{"compound": "Zn2Ge2As3P", "space_group": "C2", "method": "r²SCAN", "total magnetic moment per atom [μ_B/atom]": 0.00}